Calculated properties

Within MACE-MPA-0 (machine-learned potential), Cd7HgSe7Te (space group P3m1) is found to have a shear modulus (Hill average) of 13.17 GPa, a Young's modulus (Hill average) of 35.45 GPa, an elastic constant C11 of 56.91 GPa, an elastic constant C12 of 32.62 GPa, an elastic constant C13 of 25.09 GPa and an elastic constant C33 of 66.71 GPa.